First-principles data

Q: What does LDA on r²SCAN+rVV10 geometries give for a free-standing (011) film of 8 cation layers cut from polar orthorhombic (Pca21) Hf0.5Zr0.5O2 (polar axis c, Hf and Zr in alternate planes, with 1 × (OH⁻ added on the positive face and H⁺ added on the negative face) per 37 Å² cell) (remark: not checked against measurements; rough, as the bare film leaves this phase)?
A: The H2O adsorption energy per pair of charges placed on the faces, relative to the clean slab (negative if exothermic) is -1.315 eV.

Task: estimate the PBEsol on r²SCAN+rVV10 geometries result for a free-standing ZrO2 slab (parent phase: non-polar orthorhombic Pbcn, orientation: (001), cation layers: 6) (indexed on a 5.0 × 5.6 × 5.2 Å cell, with 1 H2O taken up on each face per 28 Å² cell) (remark: the same calculation in r2SCAN+rVV10 missed its lab check; the Pbcn crystal isn't quite a minimum; it may have no barrier to the lower form; rough, as the bare film leaves this phase; only metastable).
Answer: mean H2O uptake energy per molecule, relative to the adsorbate-free film (negative if downhill) -1.141 eV

Task: estimate the LDA on r²SCAN+rVV10 geometries result for a freestanding (110)-oriented tetragonal HfO2 (P42/nmc) thin film with a thickness of 6 cation layers (indexed on a 3.6 × 3.6 × 5.2 Å cell, with 2 × (O replaced by 2 F) on each face per 26 Å² cell) (remark: not checked against measurements; it may have no barrier to the lower form; the bare film was held to its symmetry; only metastable).
Answer: ΔE_rxn per O exchanged for 2 F (clean-slab reference, HF consumed, H2O formed, negative if favored) -3.012 eV